Computed values

Mg2Cd2Se2TeS (P1) was studied in LC-ωPBE, where its calculated electronic band gap equals 7.0 eV.

tetragonal NaYW2O8 (I-4) was studied in SCAN (remark: doubtful: it includes the strain energy of another functional's geometry), where its formation energy per atom equals -2.8 eV per atom.